Calculations on AlN(10-10), with one OH on each top Al and one H on each top N, after replacing 6.5 OH per nm² by Cl (0.93 nm² cell) with r2SCAN+rVV10 (remark: the starting surface has a lower form) yield a Q_Bader (mean) of added Cl bound to 1 Al of -0.82 e and a mean Cl-Al bond length for added Cl bonded to 1 Al of 2.115 Å.

With r2SCAN+rVV10, we obtain for OH/H2O-terminated GaN(0001) (3:1, one ligand on every top Ga) after OH-to-Cl exchange at 5.7 sites/nm² (1.05 nm² supercell) (remark: a rebuilt layer, which a real surface needn't reach; the polar slab has an unscreened field; the starting surface has a lower form) a Q_Bader (mean) of added Cl bound to 1 Ga of -0.61 e and a mean Cl-Ga bond length for added Cl bonded to 1 Ga of 2.177 Å.

Calculations on hydroxylated α-Al2O3(0001), with 15.3 bridging OH per nm², after replacing 10.2 OH per nm² by Cl (1.37 nm² cell) with r2SCAN+rVV10 (remark: a rebuilt layer, which a real surface needn't reach) yield a Q_Bader (mean) of added Cl bound to 1 Al of -0.81 e and a mean Cl-Al bond length for added Cl bonded to 1 Al of 2.107 Å.

With r2SCAN+rVV10, we obtain for I-adsorbed Ir(111) (θ = 7.9 I/nm², initially adsorbate-free surface) (0.76 nm² supercell) a Q_Bader (mean) of added I bound to 1 Ir of -0.18 e and a mean I-Ir bond length for added I bonded to 1 Ir of 2.716 Å.

With r2SCAN+rVV10, we obtain for initially bare anatase TiO2(101), after adsorbing 5.2 HF per nm² (1.16 nm² cell) a Q_Bader (mean) of added F bound to 1 Ti of -0.64 e and a mean F-Ti bond length for added F bonded to 1 Ti of 1.794 Å.

With r2SCAN+rVV10, we obtain for SiO2(101) (α-cristobalite, starting termination 4.9 F/nm², then O → 2 F at 2.5 sites/nm²) (1.63 nm² supercell) a Q_Bader (mean) of added F bound to 1 Si of -0.86 e and a mean F-Si bond length for added F bonded to 1 Si of 1.574 Å.

Calculations on monolayer MoS2, after replacing 2.9 S per nm² by F (1.40 nm² cell) with r2SCAN+rVV10 yield a Q_Bader (mean) of added F bound to 2 Mo of -0.72 e and a mean F-Mo bond length for added F bonded to 2 Mo of 2.144 Å.

Calculations on hydroxylated rutile SnO2(110), with 4.7 terminal OH and 4.7 bridging OH per nm², after replacing 7.0 OH per nm² by F (1.29 nm² cell) with r2SCAN+rVV10 (remark: sensitive to the slab's thickness) yield a Q_Bader (mean) of added F bound to 1 Sn of -0.72 e and a mean F-Sn bond length for added F bonded to 1 Sn of 1.924 Å.

With r2SCAN+rVV10, we obtain for one-OH-one-H-per-dimer Si(100)-(2×1) with all OH on the same side of the row, after 2.5 nm⁻² of the OH is displaced by F (1.18 nm² supercell) a Q_Bader (mean) of added F bound to 1 Si of -0.88 e and a mean F-Si bond length for added F bonded to 1 Si of 1.613 Å.

Calculations on initially bare Ge(100), with buckled dimers (p(2×2)), after adsorbing 3.1 Br per nm² (1.28 nm² cell) with r2SCAN+rVV10 yield a Q_Bader (mean) of added Br bound to 1 Ge of -0.45 e and a mean Br-Ge bond length for added Br bonded to 1 Ge of 2.322 Å.

With r2SCAN+rVV10, we obtain for diamond (100) surface, initially bare with (2×1) symmetric dimers, with 4.0 × 10¹⁴ O atoms/cm² adsorbed (1.01 nm² supercell) (remark: a rebuilt layer, which a real surface needn't reach; its electronic state is in doubt; r2SCAN+rVV10's magnetism here may be an artefact) a Q_Bader (mean) of added O bound to 2 C of -1.00 e and a mean O-C bond length for added O bonded to 2 C of 1.432 Å.

With r2SCAN+rVV10, we obtain for S-adsorbed Mo(100) (θ = 10.1 S/nm², initially adsorbate-free surface) (0.79 nm² supercell) (remark: r2SCAN+rVV10's magnetism here may be an artefact) a Q_Bader (mean) of added S bound to 5 Mo of -0.89 e and a mean S-Mo bond length for added S bonded to 5 Mo of 2.516 Å.

With r2SCAN+rVV10, we obtain for hydroxylated monoclinic ZrO2(-111) with 4.5×10¹⁴ bridging OH/cm², after adsorbing 6.0×10¹⁴ HCl/cm² (1.33 nm² supercell) (remark: a rebuilt layer, which a real surface needn't reach) a Q_Bader (mean) of added Cl bound to 1 Zr of -0.69 e and a mean Cl-Zr bond length for added Cl bonded to 1 Zr of 2.534 Å.

Calculations on O-adsorbed Ru(0001) (θ = 7.9 O/nm², initially adsorbate-free surface) (0.76 nm² supercell) with r2SCAN+rVV10 yield a mean Bader charge (added O bonded to 3 Ru, in an hcp hollow) of -0.86 e and a mean O-Ru bond length (added O bonded to 3 Ru, in an hcp hollow) of 1.986 Å.

Calculations on a monoclinic HfO2(001) surface, aminated to give 3.8 bridging NH2 and 3.8 bridging OH per nm², onto which 5.7 HCl per nm² have been adsorbed (1.05 nm² supercell) with r2SCAN+rVV10 (remark: a rebuilt layer, which a real surface needn't reach; the starting surface has a lower form) yield a Q_Bader (mean) of added H bound to 1 N of 0.43 e and a mean H-N bond length for added H bonded to 1 N of 1.031 Å.

With r2SCAN+rVV10, we obtain for initially bare Si0.5Ge0.5(100), with buckled dimers (p(2×2)), after adsorbing 4.9 HF per nm² (1.23 nm² supercell) (remark: a rebuilt layer, which a real surface needn't reach; one random arrangement of the alloy) a Q_Bader (mean) of added F bound to 1 Si of -0.87 e and a mean F-Si bond length for added F bonded to 1 Si of 1.592 Å.